Computed values

PBEsol on r2SCAN geometries predicts that the midpoint of the slip by 1/6[11-2] on (111) in a random fcc Au0.75Pt0.25 alloy (without segregation) (remark: not checked against measurements) has a generalized stacking-fault energy γ$_{GSF}$ of 138 mJ/m².

RPBE on r2SCAN geometries predicts that the halfway point of the 1/2[1$\bar{1}$1](110) slip path in a random bcc W$_{0.833}$Ti$_{0.167}$ alloy (segregation-free) (remark: not checked against measurements) has a generalized stacking-fault energy γ$_{GSF}$ of 1535 mJ/m².

r2SCAN predicts that the generalized stacking fault at half of the 1/6[11$\bar{2}$] displacement on (111) in a random fcc Ag$_{0.75}$Cu$_{0.25}$ alloy (segregation-free) (remark: not checked against measurements) has a generalized stacking-fault energy γ$_{GSF}$ of 94.7 mJ/m².

PBEsol on r2SCAN geometries gives the GSF structure at u = ½ of 1/3[1$\bar{1}$00] on the (0001) plane of hcp Ru$_{0.833}$Ir$_{0.167}$ (random alloy) (segregation-free) (remark: not checked against measurements) a generalized stacking-fault energy γ$_{GSF}$ of 995 mJ/m².

RPBE on r2SCAN geometries predicts that the generalized stacking fault at half of the 1/6[11$\bar{2}$] displacement on (111) in a random fcc Au$_{0.917}$In$_{0.083}$ alloy (segregation-free) (remark: not checked against measurements) has a generalized stacking-fault energy γ$_{GSF}$ of 42.5 mJ/m².

r2SCAN predicts that the generalized stacking fault at half of the 1/6[11$\bar{2}$] displacement on (111) in a random fcc Cu$_{0.75}$Zn$_{0.25}$ alloy (segregation-free) (remark: not checked against measurements) has a generalized stacking-fault energy γ$_{GSF}$ of 146 mJ/m².

RPBE on r2SCAN geometries gives the midpoint of the slip by 1/6[11-2] on (111) in Cu in Fm-3m (in a short supercell) (remark: not checked against measurements) a γ$_{GSF}$ of 151 mJ/m².

r2SCAN predicts that the midpoint of the slip by 1/2[1-11] on (110) in a random bcc W0.25Ta0.75 alloy (without segregation) (remark: not checked against measurements) has a generalized stacking-fault energy γ$_{GSF}$ of 1021 mJ/m².

r2SCAN gives the generalized stacking fault at half of the 1/6[11$\bar{2}$] displacement on (111) in a random fcc Au$_{0.5}$Pd$_{0.5}$ alloy (segregation-free) (remark: not checked against measurements) a generalized stacking-fault energy γ$_{GSF}$ of 164 mJ/m².

PBEsol on r2SCAN geometries gives the midpoint of the slip by 1/2[1-11] on (110) in a random bcc Mo0.5Ti0.5 alloy (without segregation) (remark: not checked against measurements) a generalized stacking-fault energy γ$_{GSF}$ of 873 mJ/m².

PBEsol on r2SCAN geometries gives the GSF structure at u = ½ of 1/3[1$\bar{1}$00] on the (0001) plane of hcp Ru$_{0.667}$Ir$_{0.333}$ (random alloy) (segregation-free) (remark: not checked against measurements) a generalized stacking-fault energy γ$_{GSF}$ of 922 mJ/m².

r2SCAN gives the generalized stacking fault at half of the 1/6[11$\bar{2}$] displacement on (111) in a random fcc Cu$_{0.75}$Pd$_{0.25}$ alloy (segregation-free) (remark: not checked against measurements) a generalized stacking-fault energy γ$_{GSF}$ of 167 mJ/m².

RPBE on r2SCAN geometries gives the halfway point of 1/6[11$\bar{2}$] slip on the (111) plane of Ir in Fm$\bar{3}$m (using a short periodic cell) (remark: not checked against measurements) a γ$_{GSF}$ of 630 mJ/m².

r2SCAN gives the generalized stacking fault at half of the 1/6[11$\bar{2}$] displacement on (111) in a random fcc Ag$_{0.75}$Pd$_{0.25}$ alloy (segregation-free) (remark: not checked against measurements) a generalized stacking-fault energy γ$_{GSF}$ of 127 mJ/m².

PBEsol on r2SCAN geometries gives the GSF structure at u = ½ of 1/3[1$\bar{1}$00] on the (0001) plane of hcp Ru$_{0.917}$Pt$_{0.083}$ (random alloy) (segregation-free) (remark: not checked against measurements) a generalized stacking-fault energy γ$_{GSF}$ of 919 mJ/m².

RPBE on r2SCAN geometries gives the midpoint of the slip by 1/3[1-100] on (0001) in a random hcp Ru0.667Rh0.333 alloy (without segregation) (remark: not checked against measurements) a generalized stacking-fault energy γ$_{GSF}$ of 698 mJ/m².

PBEsol on r2SCAN geometries predicts that the midpoint of the slip by 1/6[11-2] on (111) in a random fcc Ag0.833Al0.167 alloy (without segregation) (remark: not checked against measurements) has a generalized stacking-fault energy γ$_{GSF}$ of 99.3 mJ/m².

r2SCAN gives the generalized stacking fault at half of the 1/6[11$\bar{2}$] displacement on (111) in a random fcc Ag$_{0.75}$Au$_{0.25}$ alloy (segregation-free) (remark: not checked against measurements) a generalized stacking-fault energy γ$_{GSF}$ of 101 mJ/m².

PBEsol on r2SCAN geometries gives the halfway point of the 1/2[1$\bar{1}$1](110) slip path in a random bcc Mo$_{0.75}$Ta$_{0.25}$ alloy (segregation-free) (remark: not checked against measurements) a generalized stacking-fault energy γ$_{GSF}$ of 1601 mJ/m².

r2SCAN predicts that the halfway point of 1/3[1$\bar{1}$00] slip on the (0001) plane of Ru in P6$_{3}$/mmc (using a short periodic cell) (remark: not checked against measurements) has a γ$_{GSF}$ of 975 mJ/m².